crystal & space group & case & method & remark & result \\
\hline
GeS2O6 & P21/c, #14 & Cu interstitial (Cu_i) & r²SCAN with HSE06 band edges & - & zero-phonon line energy E_ZPL for capture of an electron by the defect with charge +2 3.80 eV; Franck-Condon shift d_FC for capture of an electron by a center of charge +2 0.78 eV; average phonon energy for electron capture in charge state +2 70 meV; configuration-coordinate crossing-point barrier for electron capture by the +2 charge state 2.91 eV; vertical emission energy for radiative electron capture by the +2 state 3.02 eV; emission linewidth at 300 K for electron capture by the +2 charge state 0.59 eV \\
AgBiS2 & R-3m & Ag on Bi's site & r²SCAN with HSE06 band edges & further charges may be stable & (0/-) charge transition level above the VBM 0.00 eV; (0/-) charge transition level below the CBM 1.11 eV; (-/2-) charge transition level above the VBM 0.00 eV; (-/2-) charge transition level below the CBM 1.10 eV \\